| Crystal | Symmetry | Case | Theory | Remark | Defect formation energy [eV] |
|---|---|---|---|---|---|
| AsGeLa$_{2}$Ni$_{2}$ | P$\bar{6}$m2, No. 187 | neutral germanium antisite on the arsenic site (Ge$_{As}$), 24-atom simulation cell, with respect to the elemental phases | GGA-PBEsol | - | 1.15 |
| Ge$_{5}$Si$_{6}$Sn | Pm, No. 6 | neutral silicon vacancy (V$_{Si}$) (site 1 of 6), 24-atom simulation cell, with respect to the elemental phases | optB88-vdW | doubtful: it includes the strain energy of another functional's geometry | 2.09 |
| NbOSc$_{3}$ | Pm$\bar{3}$m, No. 221 | neutral niobium antisite on the scandium site (Nb$_{Sc}$), 40-atom simulation cell, with respect to the elemental phases | MACE-MPA-0 (machine-learned potential) | - | 1.07 |
| As$_{7}$Ga$_{8}$N | R3, No. 146 | neutral nitrogen antisite on the arsenic site (N$_{As}$) (site 2 of 3), 32-atom simulation cell, with respect to the elemental phases | r2SCAN meta-GGA | - | 0.28 |
| Na2AuCoO4 | Amm2 | neutral Co vacancy, 32-atom cell, from the pure elements | GGA-PBEsol | not the ground state | 4.11 |
| MnMoVW | F$\bar{4}$3m, No. 216 | neutral vanadium antisite on the manganese site, 32-atom simulation cell, with respect to the elemental phases | GGA-PBEsol | doubtful: the cells may be in different spin or electronic states, so their differences needn't come from the stated change | -0.18 |
| Ca$_{2}$Cu$_{3}$Ga$_{4}$Zn | P$\bar{4}$m2, No. 115 | neutral gallium antisite on the copper site (Ga$_{Cu}$) (4-fold site), 30-atom simulation cell, with respect to the elemental phases | GGA-PBEsol | - | -0.46 |
| Ca$_{4}$Pd$_{3}$Rh | P4/mmm, No. 123 | neutral rhodium antisite on the palladium site (Rh$_{Pd}$) (site 2 of 3), 32-atom simulation cell, with respect to the elemental phases | HSE06 hybrid DFT | doubtful: it includes the strain energy of another functional's geometry | 0.68 |
| Hf7ZrN6 | Pm | neutral N vacancy (site 5 of 6), 28-atom cell, from the pure elements | GGA-PBEsol | - | 3.76 |
| K$_{4}$P$_{2}$Pt | R$\bar{3}$m, No. 166 | neutral phosphorus vacancy (V$_{P}$), 28-atom simulation cell, with respect to the elemental phases | PET-OMat-S (machine-learned potential) | - | 1.85 |
| Hg7Se3Te4 | Cm | neutral Se vacancy (site 1 of 3), 42-atom cell, from the pure elements | GGA-PBEsol | - | 1.37 |
| Mg$_{4}$ScZn$_{5}$ | P4/mmm, No. 123 | neutral zinc antisite on the scandium site (Zn$_{Sc}$), 40-atom simulation cell, with respect to the elemental phases | PET-MAD-S 1.6 (machine-learned potential) | - | 0.97 |
| CoGaRuZr | F$\bar{4}$3m, No. 216 | neutral zirconium antisite on the gallium site (Zr$_{Ga}$), 32-atom simulation cell, with respect to the elemental phases | DFT-LDA | doubtful: it includes the strain energy of another functional's geometry | 0.37 |
| Pd5AuIn2 | I4/mmm | neutral Au vacancy, 32-atom cell, from the pure elements | HSE06 hybrid DFT | doubtful: it includes the strain energy of another functional's geometry | 1.33 |
| Br$_{4}$Cs$_{2}$I$_{2}$Tc | I4/mmm, No. 139 | neutral cesium vacancy (V$_{Cs}$), 36-atom simulation cell, with respect to the elemental phases | HSE06 hybrid DFT | doubtful: it includes the strain energy of another functional's geometry | 3.89 |
| Mg$_{2}$Pb$_{3}$S$_{3}$Se$_{2}$ | Cm, No. 8 | neutral lead vacancy (V$_{Pb}$) (site 1 of 3), 30-atom simulation cell, with respect to the elemental phases | DFT-LDA | doubtful: it includes the strain energy of another functional's geometry | 2.50 |
| TiTaWRu | P4mm | neutral W vacancy, 32-atom cell, from the pure elements | GGA-PBEsol | - | 2.72 |
| NbNiSn | F$\bar{4}$3m, No. 216 | neutral niobium vacancy (V$_{Nb}$), 24-atom simulation cell, with respect to the elemental phases | GGA-PBEsol | - | -1.00 |
| skutterudite BaFe$_{4}$Sb$_{12}$ | - | neutral antimony vacancy (V$_{Sb}$), 34-atom simulation cell, with respect to the elemental phases | r2SCAN meta-GGA | doubtful | 1.90 |
| NbTaTi | P3m1, No. 156 | neutral tantalum vacancy (V$_{Ta}$), 27-atom simulation cell, with respect to the elemental phases | HSE06 hybrid DFT | doubtful: it includes the strain energy of another functional's geometry | 2.48 |
| CuIn | I4/m, No. 87 | neutral helium interstitial defect (He$_{i}$), 24-atom simulation cell, In-rich chemical potentials | PET-MAD-S 1.6 (machine-learned potential) | - | 1.01 |
| CdCu$_{2}$S$_{3}$SeSn | Cm, No. 8 | neutral tin antisite on the sulfur site (Sn$_{S}$) (site 1 of 2), 32-atom simulation cell, with respect to the elemental phases | SevenNet-0 (machine-learned potential) | - | 1.57 |
| Zr5Sb3Se | P63/mcm | neutral Sb vacancy, 36-atom cell, from the pure elements | PET-OMAD-S (machine-learned potential) | - | 3.10 |
| S$_{3}$Sc$_{2}$Zr | P6$_{3}$/mmc, No. 194 | neutral scandium vacancy (V$_{Sc}$), 36-atom simulation cell, with respect to the elemental phases | r2SCAN meta-GGA | - | 0.88 |